DFT results

When Ge-doped BAs (F-43m, 6.25% of B sites substituted, 2.3×10²¹ cm⁻³) (periodic charge-neutral doping, pristine r2SCAN lattice constants, SOC not included) is calculated with HSE06 on r2SCAN geometries (remark: this method missed its lab check; the Fermi level is uncertain), the Fermi energy E_F above the valence-band maximum (VBM) is 2.073 eV.

When In2O3 (Ia-3) with Nb on 1.56% of the In sites (4.8×10²⁰ cm⁻³) (periodic array of neutral dopants, site beside 6 O, at the undoped r2SCAN lattice, site symmetry 2, no spin-orbit coupling) is calculated with TASK on r2SCAN geometries (remark: the same calculation in HSE06 missed its lab check; the Fermi level is uncertain), the Fermi energy E_F above the valence-band maximum (VBM) is 3.754 eV and the energy upshift ΔE of the fundamental absorption edge is 1.105 eV.

When heavily doped AlP (F-43m) with 3.12% substitution of Al by Si ([Si] = 7.6×10²⁰ cm⁻³) (periodic charge-neutral doping, pristine r2SCAN lattice constants, SOC not included) is calculated with LAK on r2SCAN geometries (remark: the same calculation in HSE06 missed its lab check), the Fermi energy E_F above the valence-band maximum (VBM) is 2.658 eV, the conduction-electron optical mass m_opt is 0.480 m₀ and the bare plasma energy is 1.48 eV.

We ran LAK on r2SCAN geometries on c-BN:Si (F-43m) with Si_B on 6.25% of B sites, 5.3×10²¹ cm⁻³ (periodic charge-neutral doping, pristine r2SCAN lattice constants, SOC not included) (remark: the same calculation in HSE06 missed its lab check; the Fermi level is uncertain) and found that its Fermi energy E_F above the valence-band maximum (VBM) is 6.303 eV.